hybrid DFT (HSE06) run on alpha-AlF3 (R-3c), Ca on Al's site finished: distance from the Ca atom to its nearest neighbour, F (charge +1) = 2.02 Å, displacement of the Ca atom from the lattice site (charge +1) = 0.52 Å, distance from the Ca atom to its nearest neighbour, F (charge 0) = 2.09 Å, displacement of the Ca atom from the lattice site (charge 0) = 0.04 Å, distance from the Ca atom to its nearest neighbour, F (charge -1) = 2.12 Å, displacement of the Ca atom from the lattice site (charge -1) = 0.00 Å